We ran rev-vdW-DF2 on the band of the bend of CH bonded to two C and Ru (mixed with the bend of CH bonded to two C; the 2nd highest in wavenumber of 6 such; one mode per cell) at the reacting site before the step C5H5* + H* → CpH (earlier: CpH dissociates at a bond to H) on bare Ru(0001) (1.0 nm² cell) (remark: not checked against measurements) and found that its infrared band strength per cell for out-of-plane polarisation is 0.0 km/mol.
When the band of the O-H stretch of OH bonded to two Zn (one mode per cell) at the reacting site before the step O-H* + WF6 → O-WF5* + HF on amorphous InGaZnO4 with 6.9 OH per nm² (1.2 nm² cell) is calculated with PBEsol (remark: not checked against measurements; one small patch, and a learned potential made the glass; rough, from few k-points), the total in-plane IR intensity per cell (both components added) is 89 km/mol.
We ran rev-vdW-DF2 on the band of the O-H stretch of OH bonded to Si (the higher in wavenumber of 2 such; one mode per cell) at the reacting site after the step Zn-O-H* + HfCl4 → Zn-O-HfCl3* + HCl (earlier: ZnMe2 binds at O-H and loses Me as CH4, then H2O replaces the grafted group's Me with OH, releasing CH4) on Q³ α-cristobalite SiO<sub>2</sub>(101) surface (4.9 SiOH nm⁻²) (1.6 nm² cell) (remark: not checked against measurements; the product may have lower forms) and found that its infrared band strength per cell for out-of-plane polarisation is 39 km/mol.
We ran PBEsol on the band of the Si-Si stretch of SiH bonded to two Cl and Si (mixed with the symmetric Si-Cl stretch of Cl bonded to Si; motion of the slab's own bonds; one mode per cell) at the reacting site after the step SiH2Cl2(g) → SiHCl2* + H* (at the two atoms of one dimer (bare Si and bare Si)) on clean Si0.75Ge0.25(001)-2×1 (2.4 nm² cell) (remark: not checked against measurements; the product may have lower forms; rough, from few k-points) and found that its total in-plane IR intensity per cell (both components added) is 3.8 km/mol.
We ran PBEsol on the band of the rock of CH3 bonded to Si (mixed with the antisymmetric Si-C stretch of CH3 bonded to Si; the lower in wavenumber of 2 such; 2 modes per cell) at the reacting site after the step O-H* + SiMe3(NMe2) → O-SiMe3* + HNMe2 on AlN(10-10), with one OH on each top Al and one H on each top N (0.9 nm² cell) (remark: not checked against measurements; the product may have lower forms) and found that its infrared band strength per cell for out-of-plane polarisation is 4.7 km/mol.
We ran PBEsol on the band of the bend of OH bonded to two Hf (mixed with the antisymmetric Hf-O stretch of OH bonded to two Hf; the 5th highest in wavenumber of 5 such; one mode per cell) at the reacting site before the step O-H* + HfCl4 → O-HfCl3* + HCl on hydroxylated (001) surface of monoclinic HfO<sub>2</sub> with 7.6 bridging OH groups per nm² (1.1 nm² cell) (remark: not checked against measurements; less sure, as it couples to atoms that were held; rough, from few k-points) and found that its total in-plane IR intensity per cell (both components added) is 8.8 km/mol.
We ran r2SCAN+rVV10 on the band of the symmetric Rh-Al stretch of Al bonded to two C and three Rh (mixed with the motion of the slab's own bonds; one mode per cell) at the reacting site after the step AlMe3 → AlMe2* + Me* on bare Rh(111) (1.0 nm² cell) (remark: not checked against measurements; the product may have lower forms) and found that its infrared band strength per cell for out-of-plane polarisation is 3.4 km/mol.
When the band of the C-N stretch of N bonded to C and Mo (mixed with the rock of CH3 bonded to C; skeletal bend at C bonded to three C and N; the lower in wavenumber of 2 such; one mode per cell) at the reacting site after the step N-H* + Mo(NtBu)2(NMe2)2 → N-Mo(NtBu)2(NMe2)* + HNMe2 on β-Si3N4(0001) with 6.0 NH2 and 6.0 NH per nm² (1.5 nm² cell) is calculated with r2SCAN+rVV10 (remark: not checked against measurements; the product may have lower forms), the infrared band strength per cell for out-of-plane polarisation is 0.9 km/mol.
We ran rev-vdW-DF2 on the band of the bend of OH bonded to three Mo (the higher in wavenumber of 2 such; one mode per cell) at the reacting site before the step OH* → O* + H* (earlier: OH is adsorbed alone) on Mo(110) (clean) (1.1 nm² cell) (remark: not checked against measurements) and found that its infrared band strength per cell for out-of-plane polarisation is 0.0 km/mol.
When the band of the umbrella of CH3 bonded to Si (3 modes per cell) at the reacting site after the step SiMe3Cl → SiMe3* + Cl* on bare TiN(100) (1.2 nm² cell) is calculated with PBEsol (remark: not checked against measurements; the product may have lower forms), the infrared band strength per cell for out-of-plane polarisation is 16 km/mol.
When the band of the bend of SiH bonded to two Cl and Si (the higher in wavenumber of 2 such; one mode per cell) at the reacting site after the step SiHCl3(g) → SiHCl2* + Cl* (at two bonded surface atoms (bare Si and bare Si)) on otherwise H-covered Si(110) (1.3 nm² cell) is calculated with r2SCAN+rVV10 (remark: not checked against measurements; the product may have lower forms), the infrared band strength per cell for out-of-plane polarisation is 0.9 km/mol.
We ran rev-vdW-DF2 on the band of the Ir-H stretch of IrH bonded to 9 Ir (one mode per cell) at the reacting site before the step Me* + H* → CH4 (earlier: CH4 dissociates at a bond to H) on bare Ir(111) (1.0 nm² cell) (remark: not checked against measurements) and found that its infrared band strength per cell for out-of-plane polarisation is 0.3 km/mol.
When the band of the Ge-S stretch of SH bonded to Ge (2 modes per cell) at the reacting site before the step S-H* + MoO2Cl2 → S-MoO2Cl* + HCl on Ge(100)-(2×1), with one SH and one H on each dimer, and every SH on the same side of the row (1.3 nm² cell) is calculated with r2SCAN+rVV10 (remark: not checked against measurements), the infrared band strength per cell for out-of-plane polarisation is 11 km/mol.
When the band of the antisymmetric N-C stretch of CH3 bonded to N (the lower in wavenumber of 2 such; one mode per cell) at the reacting site after the step SiMe2(NMe2)2 → SiMe2(NMe2)* + NMe2* on pristine α-Al<sub>2</sub>O<sub>3</sub>(0001) (1.4 nm² cell) is calculated with rev-vdW-DF2 (remark: not checked against measurements; other bonds also changed, which the equation doesn't show; the product may have lower forms), the infrared band strength per cell for out-of-plane polarisation is 0.0 km/mol.